Calculated properties

1. LaPd4Zn (space group Cmmm), -4.5% biaxial strain in the (100) plane: DFT (r2SCAN) longest Zn bond length in the first coordination shell 2.552 Å, (100) out-of-plane strain 5.622 %